{"compound": "InAlSn4P2", "space_group": "P-6m2", "method": "vdW-DF2", "remark": "doubtful", "density of states at the Fermi level [states/eV per atom]": 0.506}
{"compound": "Ca2TaTiO6", "space_group": "Fm-3m", "method": "PBEsol", "density of states at the Fermi level [states/eV per atom]": 0.203}